First-principles data

rev-vdW-DF2 gives the reaction Ru(cymene)(tmm)* → Ru(CH2C(CH)CH2)(cymene)* + H* on Ru(0001) precovered with 5.0 H per nm² (1.59 nm² cell, cymene: p-cymene, tmm: trimethylenemethane) (remark: this method missed its lab check on clean surfaces' barriers; the search may have missed a lower arrangement of the layer; the clean surface's value is doubtful) a ΔETS relative to the clean surface (gas-phase reference for both) of 0.27 eV.
rev-vdW-DF2 gives the elementary step N2H4* + Br* ⟶ NH2NH* + HBr* on Br-precovered Mo(110) at 3.6 Br per nm² (supercell area of 1.12 nm²) (remark: this method missed its lab check on clean surfaces' barriers; the clean surface's value is doubtful) a ΔETS relative to the clean surface (gas-phase reference for both) of 0.36 eV.
RPBE//rev-vdW-DF2 predicts that the elementary step CH3OH* + Cl* ⟶ CH3O* + HCl* on Cl-precovered Rh(111) at 6.0 Cl per nm² (supercell area of 1.01 nm²) (remark: the clean surface's value is doubtful) has a ΔETS relative to the clean surface (gas-phase reference for both) of 0.59 eV.